DFT results

Crystal & System & Method & Remark & Result \\
\hline
(101) face of α-cristobalite (SiO$_2$) bearing 4.9 single silanols (≡Si–OH) per square nanometre & reaction O-AlMeCl* + H → O-AlMe* + HCl (ligand's removal by a hydrogen atom; following O-H* + AlMe2Cl → O-AlMeCl* + CH4; the grafted Al is bonded to one O and one OH of the surface), in-plane supercell area of 1.63 nm² & r2SCAN+rVV10 & - & zero-point vibrational energy (ZPVE) correction to the barrier from the adsorbed state 0.06 eV; ΔZPE‡ relative to the separated reactants 0.10 eV; change in zero-point energy from isolated reactants to isolated products 0.12 eV \\
bare Cu(111) surface & reaction SiCl4 → SiCl3* + Cl* (dissociative adsorption), A = 0.88 nm² per surface cell & r2SCAN+rVV10 & - & ZPE contribution to the surface reaction barrier E$_a$, referenced to the adsorbed reactant -0.03 eV; zero-point correction to E$_{TS}$, with the separated reactants as the zero of energy -0.03 eV; zero-point vibrational contribution to ΔE$_{ads}$ in the pre-reaction state 0.00 eV; change in zero-point energy from the separated reactants to the product -0.03 eV \\
GaN(10-10), with one NH2 on each top Ga and one H on each top N & reaction N-H* + SiH3(NiPr2) → N-SiH3* + HNiPr2 (first ligand exchange), 0.99 nm² cell & r2SCAN+rVV10 & - & zero-point vibrational energy (ZPVE) correction to the barrier from the adsorbed state -0.08 eV; ΔZPE‡ relative to the separated reactants -0.06 eV; ΔZPE_ads (pre-reaction state) 0.02 eV; change in zero-point energy from isolated reactants to isolated products 0.02 eV \\
otherwise H-covered Ge(110) & reaction GeCl3* + H* → GeCl2* + HCl(g) (elimination from an adsorbed fragment; the group's Cl leaves with the other site's H) at two bonded surface atoms (Ge-GeCl3 and Ge-H), 1.36 nm² cell & r2SCAN+rVV10 & - & ΔE$_{ZPE}$ of activation -0.05 eV; zero-point correction to ΔE$_{rxn}$, to the separated products -0.07 eV \\
bare amorphous HfO2 & etch step CH3F(g) → CH3 (on 1 O) + F (on 1 Hf), with the surface's O-Hf formed, and Hf-O parted (CH3F breaking its C-F bond), 1.19 nm² cell & r2SCAN+rVV10 & one patch of a glass that a learned potential made & zero-point energy contribution to the activation energy from the adsorbed state -0.06 eV; ZPE(TS) − ZPE(separated reactants) 0.00 eV; change in zero-point energy on adsorption, before reaction 0.06 eV; ΔE$_{ZPE}$ for the reaction, from isolated reactants to product 0.05 eV \\
clean InN(0001)-2×2 with In adatoms & reaction CH4(g) → CH3* + H* (dissociative adsorption; CH3 goes to the In rest atom and H to the In adatom) at an adatom and the nearest rest atom (bare In and bare In), 1.30 nm² cell & r2SCAN+rVV10 & its electronic state is in doubt; the surface has already gained unpaired spins & ZPE contribution to the surface reaction barrier E$_a$, referenced to the adsorbed reactant -0.18 eV; zero-point vibrational contribution to ΔE$_{ads}$ in the pre-reaction state 0.03 eV \\
β-Si$_3$N$_4$(0001) with 6.0 surface NH$_2$ and 6.0 surface NH species per square nanometre & reaction Fe(CO)5 → Fe(CO)4* + CO (neutral ligand's displacement), A = 1.50 nm² per surface cell & r2SCAN+rVV10 & - & ZPE contribution to the surface reaction barrier E$_a$, referenced to the adsorbed reactant -0.06 eV; zero-point correction to E$_{TS}$, with the separated reactants as the zero of energy -0.04 eV; zero-point vibrational contribution to ΔE$_{ads}$ in the pre-reaction state 0.02 eV; zero-point vibrational energy (ZPVE) correction to the reaction energy between separated reactants and separated products -0.03 eV \\
hydroxylated anatase TiO$_2$(001) surface with a terminal OH density of 4.7 nm⁻² & reaction O-H* + AlMe2(OiPr) → O-AlMe(OiPr)* + CH4 (first ligand exchange), A = 1.28 nm² per surface cell & r2SCAN+rVV10 & - & ZPE contribution to the surface reaction barrier E$_a$, referenced to the adsorbed reactant -0.11 eV; zero-point correction to E$_{TS}$, with the separated reactants as the zero of energy -0.01 eV; zero-point vibrational contribution to ΔE$_{ads}$ in the pre-reaction state 0.10 eV; zero-point vibrational energy (ZPVE) correction to the reaction energy between separated reactants and separated products 0.07 eV \\
pristine bixbyite Sc$_2$O$_3$(111) surface & ligand transfer O* + SO2Cl2 → O-SO2Cl* + Cl*, which hands Cl to a top Sc atom (originally bonded to 5 O), surface area of 1.67 nm² per cell & r2SCAN+rVV10 & - & zero-point energy contribution to the activation energy from the adsorbed state 0.00 eV; ZPE(TS) − ZPE(separated reactants) 0.03 eV; change in zero-point energy on adsorption, before reaction 0.02 eV \\
LiF(100) slab & ligand transfer F* + TiBr4 → Br* + TiFBr3, which hands Br to a top Li atom (originally bonded to 5 F), surface area of 1.18 nm² per cell & r2SCAN+rVV10 & the saddle covers only part of the step & ZPVE correction to the energy barrier measured from the first point of the pathway -0.02 eV; ZPE(TS) − ZPE(separated reactants) -0.01 eV \\
diamond(100)(2×1) with a single H on every dimer atom & etch step (*C)2(*CH)CH + HF(g) → (*C)(*CH)CHF + *CH (HF breaking the C-C back bond), simulation cell of 1.01 nm² & r2SCAN+rVV10 & - & zero-point contribution to the activation barrier measured from the adsorbed reactant 0.06 eV; ZPE correction to E$_{TS}$ (referenced to the separated reactants) 0.07 eV; vibrational zero-point correction to ΔE$_{ads}$ of the unreacted molecule 0.01 eV; ΔZPE_rxn (separated reactants → product) 0.21 eV \\
clean (110) face of GaAs & reaction AsH2C(CH3)3(g) → AsHC(CH3)3* + H* (dissociative adsorption; AsHC(CH3)3 goes to the Ga atom and H to the As atom) at two bonded surface atoms (bare Ga and bare As), A = 1.35 nm² per surface cell & r2SCAN+rVV10 & - & ZPE contribution to the surface reaction barrier E$_a$, referenced to the adsorbed reactant -0.10 eV; zero-point correction to E$_{TS}$, with the separated reactants as the zero of energy -0.08 eV; zero-point vibrational contribution to ΔE$_{ads}$ in the pre-reaction state 0.02 eV; change in zero-point energy from the separated reactants to the product 0.00 eV \\
bare Ta(110) surface & reaction F* + SiF3* → SiF4 (ligand's removal by a reducing agent's fragment; following SiF4 → SiF3* + F*; the grafted Si is bonded to three Ta of the surface), A = 1.23 nm² per surface cell & r2SCAN+rVV10 & - & ΔE$_{ZPE}$ of activation -0.02 eV \\
bare monoclinic ZrO2(-111) & etch step NF3(g) → 2 F (each on 1 Zr) + F (on 2 Zr) + N (on 1 O), which forms NO, with the surface's Zr-O and Zr-O parted, where the NO is held as a cation (NF3 breaking its N-F bond), 1.33 nm² cell & r2SCAN+rVV10 & - & zero-point energy contribution to the activation energy from the adsorbed state -0.04 eV; ZPE(TS) − ZPE(separated reactants) -0.01 eV; change in zero-point energy on adsorption, before reaction 0.04 eV; ΔE$_{ZPE}$ for the reaction, from isolated reactants to product 0.01 eV \\
hydroxylated α-Al$_2$O$_3$(0001) surface (15.3 bridging OH nm⁻²) & reaction O-H* + (O)2MoCl3* → (O)3MoCl2* + HCl (later ligand exchange; following O-H* + MoCl5 → O-MoCl4* + HCl and then O-H* + O-MoCl4* → (O)2MoCl3* + HCl; the grafted Mo is bonded to two O and one OH of the surface), A = 1.37 nm² per surface cell & r2SCAN+rVV10 & - & ΔE$_{ZPE}$ of activation -0.09 eV; zero-point correction to ΔE$_{rxn}$, to the separated products -0.17 eV \\
adatom-reconstructed clean Si(111)-2×2 & reaction H2S(g) → SH* + H* (dissociative adsorption; SH goes to the Si adatom and H to the Si rest atom) at an adatom and the nearest rest atom (bare Si and bare Si), A = 1.54 nm² per surface cell & r2SCAN+rVV10 & - & ZPE contribution to the surface reaction barrier E$_a$, referenced to the adsorbed reactant -0.03 eV; zero-point correction to E$_{TS}$, with the separated reactants as the zero of energy 0.03 eV; zero-point vibrational contribution to ΔE$_{ads}$ in the pre-reaction state 0.06 eV; change in zero-point energy from the separated reactants to the product 0.08 eV \\
otherwise clean InSb(110) surface & reaction C2H5* + H* → C2H6(g) (recombinative desorption) at two bonded surface atoms (In-C2H5 and Sb-H), A = 1.80 nm² per surface cell & r2SCAN+rVV10 & - & ΔE$_{ZPE}$ of activation -0.05 eV; zero-point correction to ΔE$_{rxn}$, to the separated products 0.10 eV \\
2×1-reconstructed 3C-SiC(001) surface, otherwise fully H-terminated & reaction C2H2(g) → C2H2* (addition to dangling bonds; one C atom bonds to the bare site) at a bare Si atom, next to an H-covered Si atom, in-plane cell area 1.52 nm² & r2SCAN+rVV10 & - & ZPE contribution to the surface reaction barrier E$_a$, referenced to the adsorbed reactant -0.02 eV; zero-point correction to E$_{TS}$, with the separated reactants as the zero of energy 0.00 eV; zero-point vibrational contribution to ΔE$_{ads}$ in the pre-reaction state 0.02 eV; change in zero-point energy from the separated reactants to the product 0.06 eV \\
otherwise bare Si$_{0.5}$Ge$_{0.5}$(001)-2×1 surface, biaxially strained by −2.0% to match the in-plane lattice of Si & reaction GaCH3* → Ga* + CH3* (decomposition of an adsorbed fragment; the group's CH3 moves to a surface Ge atom that is bonded to its site) bridging neighbouring atoms of two dimers in one row (Si and Si), A = 2.36 nm² per surface cell & r2SCAN+rVV10 & one random arrangement of the alloy; the reference surface relaxed to a lower form & ΔE$_{ZPE}$ of activation -0.05 eV; zero-point vibrational contribution to the energy of reaction 0.02 eV \\
bare Pt(111) surface & reaction ZnEt* → Zn* + Et* (further dissociation; following ZnEt2 → ZnEt* + Et*; the grafted Zn is bonded to three Pt of the surface), A = 1.07 nm² per surface cell & r2SCAN+rVV10 & its electronic state is in doubt & ΔE$_{ZPE}$ of activation -0.04 eV; zero-point vibrational contribution to the energy of reaction 0.01 eV \\
otherwise clean GaP(110) surface & reaction PHC(CH3)3* → PH* + H* + CH2C(CH3)2(g) (β-hydride elimination; the group's β H atom goes to a surface P atom that is bonded to its site) at two bonded surface atoms (Ga-PHC(CH3)3 and P-H), A = 1.25 nm² per surface cell & r2SCAN+rVV10 & - & ΔE$_{ZPE}$ of activation -0.22 eV; zero-point correction to ΔE$_{rxn}$, to the separated products -0.17 eV \\
hydroxyl-terminated β-Ga$_2$O$_3$(010), 5.8 terminal OH and 5.8 bridging OH per nm² & reaction OH* + phenol → OPh* + H2O (surface group's replacement), A = 1.37 nm² per surface cell & r2SCAN+rVV10 & - & ZPE contribution to the surface reaction barrier E$_a$, referenced to the adsorbed reactant -0.12 eV; zero-point correction to E$_{TS}$, with the separated reactants as the zero of energy -0.11 eV; zero-point vibrational contribution to ΔE$_{ads}$ in the pre-reaction state 0.01 eV; zero-point vibrational energy (ZPVE) correction to the reaction energy between separated reactants and separated products -0.11 eV \\
monolayer MoS2, with one top S in 16 missing & etch step PF3(g) → F (on 2 Mo) + PF2 (near the surface, with no covalent bond to it) (PF3 breaking its P-F bond), 1.40 nm² cell & r2SCAN+rVV10 & - & zero-point contribution to the activation barrier measured from the adsorbed reactant -0.04 eV; ZPE correction to E$_{TS}$ (referenced to the separated reactants) -0.03 eV; vibrational zero-point correction to ΔE$_{ads}$ of the unreacted molecule 0.01 eV; ΔZPE_rxn (separated reactants → product) -0.03 eV \\
clean InAs(001) β2(2×4) & reaction Zn(C2H5)2(g) → ZnC2H5* + C2H5* (dissociative adsorption; ZnC2H5 goes to the As atom and C2H5 to the In atom) at a threefold atom at the trench's edge and the dimer atom that it bears (bare In and bare As), A = 2.96 nm² per surface cell & r2SCAN+rVV10 & - & ZPE contribution to the surface reaction barrier E$_a$, referenced to the adsorbed reactant 0.00 eV; zero-point correction to E$_{TS}$, with the separated reactants as the zero of energy -0.02 eV; zero-point vibrational contribution to ΔE$_{ads}$ in the pre-reaction state -0.02 eV; change in zero-point energy from the separated reactants to the product 0.02 eV \\
pristine Rh(111) surface & etch step CF4(g) → CF3 (on 1 Rh) + F (on 3 Rh) (CF4 breaking its C-F bond), surface area of 0.99 nm² per cell & r2SCAN+rVV10 & r2SCAN+rVV10's magnetism here may be an artefact & zero-point energy contribution to the activation energy from the adsorbed state -0.10 eV; ZPE(TS) − ZPE(separated reactants) -0.10 eV; change in zero-point energy on adsorption, before reaction 0.01 eV; ΔE$_{ZPE}$ for the reaction, from isolated reactants to product -0.07 eV \\
bare Ir(111) surface & reaction Ti(NMe2)4 → Ti(NMe2)3* + NMe2* (dissociative adsorption), A = 1.02 nm² per surface cell & r2SCAN+rVV10 & crowded by its periodic images; the saddle may be that of another motion & ZPE contribution to the surface reaction barrier E$_a$, referenced to the adsorbed reactant -0.06 eV; zero-point correction to E$_{TS}$, with the separated reactants as the zero of energy -0.03 eV \\
clean (110) face of GaSb & reaction NH2N(CH3)2(g) → NH2* + N(CH3)2* (dissociative adsorption; NH2 goes to the Sb atom and N(CH3)2 to the Ga atom) at two bonded surface atoms (bare Ga and bare Sb), A = 1.58 nm² per surface cell & r2SCAN+rVV10 & its electronic state is in doubt & ZPE contribution to the surface reaction barrier E$_a$, referenced to the adsorbed reactant -0.12 eV; zero-point correction to E$_{TS}$, with the separated reactants as the zero of energy -0.04 eV \\
hydroxylated (0001) surface of hexagonal La$_2$O$_3$ with 10.0 OH groups per nm² & reaction O-AlCl2* + H2O → O-AlCl(OH)* + HCl (co-reactant's ligand exchange; following O-H* + AlCl3 → O-AlCl2* + HCl; the grafted Al is bonded to one O and one OH of the surface), A = 1.20 nm² per surface cell & r2SCAN+rVV10 & other bonds change too; the saddle covers only part of the step; the saddle may be that of another motion & ZPE contribution to the surface reaction barrier E$_a$, referenced to the adsorbed reactant -0.12 eV; zero-point correction to E$_{TS}$, with the separated reactants as the zero of energy -0.03 eV \\
bare TiN(100) & reaction Zr(NEtMe)4 → Zr(NEtMe)3* + NEtMe* (dissociative adsorption), 1.16 nm² cell & r2SCAN+rVV10 & crowded by its periodic images; the saddle covers only a later part of the step & ZPE contribution to the surface reaction barrier E$_a$, referenced to the adsorbed reactant 0.00 eV; zero-point correction to E$_{TS}$, with the separated reactants as the zero of energy 0.01 eV \\
amorphous Si2N2O with 1.7 NH2, 3.4 OH and 3.4 NH per nm² & etch step (*NH)(*O)SiF2 + HF(g) + HF(g) → (*NH)SiF3 + *OH + HF(g) (HF breaking the Si-O back bond, with a second HF as the proton's relay; once the site has reacted with 1 HF), at the Si that starts bonded to F at 1.58, F at 1.60, O at 1.62 and N at 1.68 Å, whose 1.62 Å bond breaks, 1.18 nm² cell & r2SCAN+rVV10 & a proton is already shared or passed in the adsorbed state; one patch of a glass that a learned potential made; one site of one small amorphous model; the saddle covers only a later part of the step; the surface is metastable, as it has a lower form & zero-point contribution to the activation barrier measured from the adsorbed reactant -0.11 eV \\
hydroxylated rutile SnO$_2$(110) with 4.7 terminal and 4.7 bridging OH groups per nm² & reaction OH* + AcOH → OAc* + H2O (surface group's replacement), A = 1.29 nm² per surface cell & r2SCAN+rVV10 & sensitive to the slab's thickness & ZPE contribution to the surface reaction barrier E$_a$, referenced to the adsorbed reactant -0.08 eV; zero-point correction to E$_{TS}$, with the separated reactants as the zero of energy -0.03 eV; zero-point vibrational contribution to ΔE$_{ads}$ in the pre-reaction state 0.05 eV; zero-point vibrational energy (ZPVE) correction to the reaction energy between separated reactants and separated products -0.07 eV \\